Calculated properties

When Ag1 Bi1 O5 V1 (#2) is calculated with r²SCAN, the hole effective mass at 17° from the a axis is 2.5 m₀ and the hole mass m_h at 8° off the b-axis is 5.8 m₀.

We ran r2SCAN+U on Cl2 Cs3 F6 W1 (#12) and found that its c-axis hole effective mass is 42 m₀.

When F1 N2 Rb2 (#12) is calculated with r²SCAN, the hole effective mass at 2° from the a axis is 0.72 m₀, the b-axis hole effective mass is 2.2 m₀ and the hole effective mass at 2° from the normal to the ab plane is 37 m₀.

When Lu(OH)3 (R-3) is calculated with r²SCAN, the effective mass of holes in the a–b plane is 3.0 m₀ and the c-axis hole effective mass is 3.0 m₀.

We ran r²SCAN on F5 Rb1 Ti1 (#74) and found that its b-axis hole effective mass is 3.3 m₀ and its c-axis hole effective mass is 3.4 m₀.

We ran r2SCAN+rVV10 on C22H14N8O14 (#2) and found that its hole mass m_h at 4° off the b-axis is 3.3 m₀ and its effective mass of holes at 8° to the bc-plane normal is 16 m₀.

We ran r2SCAN+rVV10 on Ag1 Cs1 S3 Te1 (#14) and found that its c-axis hole effective mass is 0.82 m₀, its b-axis hole effective mass is 1.9 m₀ and its m_h* normal to the bc plane is 10 m₀.

When F2 I1 Lu1 O3 (#5) is calculated with r²SCAN, the effective mass of holes at an angle of 27° to [101] is 1.1 m₀, the b-axis hole effective mass is 2.8 m₀ and the effective mass of holes at an angle of 13° to [10−1] is 25 m₀.

We ran r2SCAN+U on UGeO4 (I41/amd) and found that its effective mass of holes in the a–b plane is 14 m₀ and its c-axis hole effective mass is 16 m₀.

We ran r²SCAN on Al1 In1 La2 O6 (#14) and found that its b-axis hole effective mass is 2.2 m₀, its effective mass of holes at 26° to the bc-plane normal is 2.6 m₀ and its effective mass of holes at an angle of 7° to [10−1] is 3.4 m₀.

We ran r²SCAN on LiBaGdS3 (Cmcm) and found that its c-axis hole effective mass is 1.0 m₀, its b-axis hole effective mass is 1.3 m₀ and its hole effective mass along the a axis is 1.5 m₀.

We ran r²SCAN on Al4 Ba1 O7 (#62) and found that its c-axis hole effective mass is 6.9 m₀, its b-axis hole effective mass is 7.3 m₀ and its hole effective mass along the a axis is 20 m₀.